Si2SO3 [Cc], P1 order with 54% unlike pairs; SevenNet-l3i5 (machine-learned potential); total energy with respect to the C2 configuration with 54% unlike-atom pairs: -2.911 meV atom⁻¹